- WO(PO₄) (Fddd, orthorhombic): r2SCAN+U calculated minimum vertical gap between the valence and conduction bands 1.03 eV, calculated Eg (with SOC) 1.00 eV